First-principles data

We ran r²SCAN+rVV10 on the (110) surface of YPdNiIn [F-43m] (9.3 Å film) and found that its work function is 3.47 eV.

When the neutral v_Bi defect (6-fold site) in a sheet of Bi2Te3 (cell size N_atoms = 30) is calculated with MS1 (remark: doubtful), the work function is 4.07 eV.

When Sc2FeAl4Ge2(100) [I4/mmm] (4.0-Å-thick slab) is calculated with DFT-r2SCAN, the work function is 4.12 eV.

We ran HISS on Ag3Al(11-20) [P-6m2] (7.2-Å-thick slab) (remark: doubtful) and found that its work function is 4.27 eV.

When V3Cr4(11-20) [R3m] (8.1-Å-thick slab) is calculated with HISS, the work function is 4.88 eV.

When Sc6As2S(110) [C2/m] (3.5-Å-thick slab) is calculated with DFT (LDA), the work function is 3.11 eV.

We ran DFT-r2SCAN on Ti4Nb4Rh(100) [I4/mmm] (9.6-Å-thick slab) and found that its work function is 3.40 eV.

When the (0001) surface of Pt3AuSb8 [R-3] (11.3 Å film) is calculated with DFT-HSE06, the work function is 4.38 eV.

We ran mBEEF on CaMgIn(001) [P4/nmm] (16.4-Å-thick slab) and found that its work function is 3.01 eV.

We ran r²SCAN+SOC on Sr3In4Ga2(010) [C2/m] (9.7-Å-thick slab) and found that its work function is 3.62 eV.

We ran DFT (LDA) on the (100) surface of YMn2B2 [I4/mmm] (3.4 Å film) and found that its work function is 2.73 eV.

We ran SG4 on TiCu2Al4(11-20) [R3m] (4.2-Å-thick slab) and found that its work function is 4.08 eV.

We ran BEEF-vdW on PtSbAs(100) [P2_1/c] (12.5-Å-thick slab) and found that its work function is 4.95 eV.

We ran DFT-HSE06 on the (110) surface of WMo2Cr [P4mm] (8.7 Å film) and found that its work function is 4.74 eV.

When a two-dimensional crystal of HfTi2Te6 is calculated with MS1, the work function is 4.86 eV.

When Au2CuSn3(11-20) [P6_322] (11.1-Å-thick slab) is calculated with DFT-r2SCAN, the work function is 4.48 eV.